Simulation summary

Compound	Space group	System	Theory	Remark	Result
Pt2B	P63/mmc, no. 194	(10-11) surface plane, film thickness 4.9 Å	HSE	-	theoretical VBM–CBM gap 0.00 eV
Fe8CrGe3	C2, no. 5	widely separated impurity pair	GGA-PBEsol	doubtful: the cell, or its vacuum, may be too small for this result	defect pairing energy (negative when pairing is favourable) 0.035 eV
BaIn2Ga	Amm2	(010) surface, 7.6 Å film	GGA-PBEsol	-	WF 3.54 eV
RuCs2Cl6	Fm-3m, no. 225	(110) surface plane, film thickness 3.6 Å	r2SCAN+D3(BJ)	-	electron affinity χ 5.29 eV
NiYLa2	Pnma, no. 62	-	MACE-MPA-0 (machine-learned potential)	-	volume per atom 28.9 Å^3/atom
AlGeP	P3m1, no. 156	(11-20) surface plane, film thickness 3.9 Å	HSE	-	ionisation energy 5.61 eV
Sr3AsSb	Pmmn, no. 59	(100) surface plane, film thickness 4.7 Å	GGA-PBEsol	-	electron affinity χ 2.71 eV
AuZr2B2	Cmmm, no. 65	-	PET-MAD-S 1.6 (machine-learned potential)	-	minimum optical phonon frequency ω_min at the Γ point (imaginary modes negative) 88.47 1/cm
ZnGeO3	Pnma, no. 62	(100) surface plane, film thickness 10.1 Å	HSE	-	theoretical min. direct gap 3.417 eV
SnZnTl2S4	C2, no. 5	-	PET-OMat-S (machine-learned potential)	-	volume per atom 28.1 Å^3/atom
CsPbTlBr6	P312	(11-20) surface, 7.5 Å film	r2SCAN+rVV10	-	electron affinity χ 4.76 eV
Cu2RbCsF6	I422, no. 97	-	HSE	-	volume per atom 16.3 Å^3/atom
InSc7N8	Pmmm, no. 47	neutral N vacancy defect (Vac_N) (site 2 of 5), 32-atom supercell	GGA-PBEsol	-	theoretical largest energy gap near the Fermi level 0.425 eV; theoretical E_LUMO − E_HOMO 0.000 eV
InRhZrMg	F-43m, no. 216	substitutional Sc on the Zr site (Sc_Zr), 1/16 substitution	HSE	-	theoretical largest energy gap near the Fermi level 0.660 eV; theoretical E_LUMO − E_HOMO 0.000 eV
Pd4Ti	I4/m, no. 87	(001) surface plane, film thickness 7.7 Å	r2SCAN+SOC	-	WF 4.66 eV
Rh3Ru	Pm-3m, no. 221	(311) surface plane, film thickness 9.1 Å	mBEEF	-	WF 4.82 eV